Calculated properties

crystal  space group  case  functional  remark  result
Cs2Co2O3  Pnma  -  PBE+U  -  lattice parameter along the a axis 12.43 angstrom; b lattice parameter 6.191 angstrom; c-axis lattice parameter 8.409 angstrom
orthorhombic YIn₄N₅  Immm, No. 71  -  LDA  doubtful: it includes the strain energy of another functional's geometry  heat of formation -0.4 eV per atom
otavite (CdCO₃)  -  (101̄0) plane strained biaxially by -1.2%  HSE06@PBE  -  calculated minimum vertical band gap 5.301 eV
hexagonal PtPdSi  P6₃/mmc, No. 194  -  PBEsol  -  volume per atom 14 A^3/atom